- Σ9 (114)[1-10] STGB in fcc Cu, pulled along its normal at 0 K with the lateral lattice held, 54-site bicrystal 2.5 Å across at its narrowest with boundaries 12 Å apart, 450 eV cutoff, strain counted from the clean bicrystal's length, tension positive: DFT-PBEsol (remark: a lower structure of the boundary may exist; the cell's two boundaries interact; not fully relaxed; a rearranged structure's, as it has already given way in part) normal stress at 18% elongation 11.9 GPa